Simulation summary

r²SCAN+U predicts that InGaVF6 (indium gallium vanadium fluoride) (space group P312) has an rms displacement of F along c at 298 K of 0.170 Å and an rms displacement of F perpendicular to c at 298 K of 0.141 Å. r2SCAN predicts that B6As (space group R-3m) has an rms displacement of B along c at 298 K of 0.058 Å, an rms displacement of B perpendicular to c at 298 K of 0.058 Å, an rms displacement of As along c at 298 K of 0.055 Å and an rms displacement of As perpendicular to c at 298 K of 0.046 Å. r2SCAN predicts that Hf2TiN (hafnium titanium nitride) (space group Immm) has a N rms displacement from equilibrium along a, ⟨u_a²⟩^(1/2), at 298 K of 0.064 Å, a square root of the b-axis mean-square displacement of N at 298 K of 0.062 Å and an rms displacement of N along c at 298 K of 0.073 Å. r2SCAN predicts that ordered Mg0.5Zn0.5F2 (space group Pnc2) has a F rms displacement from equilibrium along a, ⟨u_a²⟩^(1/2), at 298 K of 0.092 Å, a square root of the b-axis mean-square displacement of F at 298 K of 0.099 Å and an rms displacement of F along c at 298 K of 0.096 Å.